Crystal & Symmetry & Case & Method & Remark & Result \\
\hline
A15 V3Ir & Pm-3n & Pt substituting for Ir, 1 in 8 & MVS & - & average DOS within approximately ±0.4 eV of the Fermi level 0.780 states/eV per atom \\
FePd3Cu & Cmcm & (001) surface, 7.7 Å film & r2SCAN+rVV10 & doubtful: it includes the strain energy of another functional's geometry & surface energy σ 2.16 J m⁻² \\
tetragonal GaAl4As3Sb2 & I-4m2 & - & MS0 & - & calculated maximum gap around the Fermi energy 1.395 eV; calculated E_gap (HOMO-LUMO) 1.395 eV \\
monoclinic Bi3SeS3 & P2_1/m & - & TASK & - & average DOS within approximately ±0.4 eV of the Fermi level 0.220 states/eV per atom \\
orthorhombic In2MnTeO8 & Cmmm & Pb-for-In substitution (Pb_{In}), 1 in 4 & BEEF-vdW & doubtful: the cell isn't fully relaxed & calculated E_gap (HOMO-LUMO) 0.000 eV \\
Ag3Al4 & R3 & neutral Al-on-Ag antisite, 28-atom cell & DFT-r2SCAN & - & average outward relaxation of the first-neighbor shell around the defect -0.015 angstrom; maximum atomic displacement in the host lattice 0.094 angstrom \\
tetragonal Zr4NiZn3(1 1 0) slab & P4/mmm & 9.2 Å film & DFT-HSE06 & - & work function Φ 4.09 eV \\
triclinic BaSn2Te3 & P-1 & - & DFT-HSE06 & doubtful: it includes the strain energy of another functional's geometry & formation energy per atom -0.80 eV per atom \\
orthorhombic Ti3Mo13 & Amm2 & neutral vacant Mo site (Va_{Mo}) (site 4 of 7), 32-atom cell & DFT (LDA) & - & average DOS within approximately ±0.4 eV of the Fermi level 0.781 states/eV per atom \\
WRhPt3Ni & Cmcm & (010) surface, 14.0 Å film & AM05 & doubtful: it includes the strain energy of another functional's geometry & surface energy σ 1.84 J m⁻² \\
monoclinic AuCuNi3Sn2(0 1 0) slab & Cm & 5.9 Å film & DFT-PBEsol & - & work function Φ 4.61 eV \\
monoclinic RuPS(1 0 0) slab & P2_1/c & 10.7 Å film & DFT-HSE06 & - & electron affinity χ 4.62 eV \\
BaPtGa3 & - & (100)-oriented film, about 11 Å thick, with In for the outermost Ga & DFT-PBEsol & - & average DOS within approximately ±0.2 eV of the Fermi level 0.563 states/eV per atom \\
tetragonal Pd9Au2Zn & P4/mmm & Li-for-Pd substitution (Li_{Pd}) (site 1 of 4), 1 in 18 & DFT-r2SCAN & - & energy of substitution -0.93 eV \\
InAlCl6 & - & sheet & HISS & - & calculated maximum gap around the Fermi energy 6.119 eV; calculated E_gap (HOMO-LUMO) 6.119 eV \\
La5FeAg2 & Pbam & (010) surface, 12.2 Å film & PBEsol+DMFT & - & calculated bandgap 0.00 eV \\
tetragonal Sr2MgZn & P4/mmm & Li-for-Zn substitution (Li_{Zn}), 25% Li & DFT-r2SCAN & - & cell parameter a 3.999 angstrom; lattice parameter c 8.415 angstrom; doped-site bond distance d_avg, averaged over the 8 nearest neighbours 3.488 angstrom; volume change per atom 2.171 % \\
tetragonal Y2PtNi3Si4 & P-4m2 & neutral vacant Y site (Va_{Y}), 30-atom cell & DFT-PBEsol & - & average DOS within approximately ±0.4 eV of the Fermi level 0.488 states/eV per atom \\
monoclinic Ca3Cu2Al7(1 0 0) slab & C2/m & 13.5 Å film & SG4 & - & work function Φ 3.51 eV \\
tetragonal Na2BaSiSe4 & I-42m & neutral Se antisite on the Na site (Se_{Na}), 32-atom cell & r2SCAN+D4 & - & total spin magnetic moment of the cell 1 μB; maximum site-projected spin moment 0.517 μB \\
tetragonal LaCuZnGa2 & I-4m2 & neutral Cu antisite on the Ga site (Cu_{Ga}), 25-atom cell, from the pure elements & r2SCAN+SOC & doubtful: it includes the strain energy of another functional's geometry & E_form 1.11 eV \\
monoclinic Au3Al3SeS5 & Cm & - & DFT-PBEsol & - & vt (polycrystal) 2.106 km s⁻¹; θD^el 261.3 K \\
orthorhombic RbNpCuS3 & Cmcm & - & DFT (LDA) & - & magnetic moment 0.50 μB per atom \\
CdHfF6 & - & (001)-oriented film, about 8 Å thick, with Br for the outermost F & HSE12s & - & IP 8.71 eV \\
trigonal Ta2Nb3VC3 & P3m1 & neutral vacant vanadium site (Va_{V}), 36-atom cell & r2SCAN-L & - & average DOS within approximately ±0.4 eV of the Fermi level 0.474 states/eV per atom \\
orthorhombic MgScAlO4 & Imma & neutral F interstitial (F_{i}), 28-atom cell, from the pure elements & DFT-r2SCAN & - & E_form 0.95 eV \\
monoclinic Co2P2O7(0 1 0) slab & P2_1/c & 14.5 Å film & r2SCAN+rVV10 & not the ground state & IP 6.17 eV \\
rhombohedral Ti3WRu4 & R-3m & neutral vacant Ru site (Va_{Ru}) (next to 7 Ti and 1 W), 32-atom cell, from the pure elements & DFT-HSE06 & doubtful: it includes the strain energy of another functional's geometry & E_form 1.85 eV \\
cubic NbCr & Pm-3m & neutral vacant Cr site (Va_{Cr}), 32-atom cell & DFT-PBEsol & - & average DOS within approximately ±0.4 eV of the Fermi level 1.040 states/eV per atom \\
tetragonal Zr4NbGa3(1 0 1) slab & I4/mcm & 9.4 Å film & DFT-PBEsol & - & average DOS within approximately ±0.2 eV of the Fermi level 1.066 states/eV per atom \\
tetragonal Cs2PdF4 & P4/mmm & Sr-for-Cs substitution (Sr_{Cs}), 1 in 8 & DFT-PBEsol & - & total spin magnetic moment of the cell 1 μB; maximum site-projected spin moment 0.160 μB \\
orthorhombic KRb3Cd2Cl4Br4 & Amm2 & - & MS1 & - & volume per atom 34.1 Å3/atom \\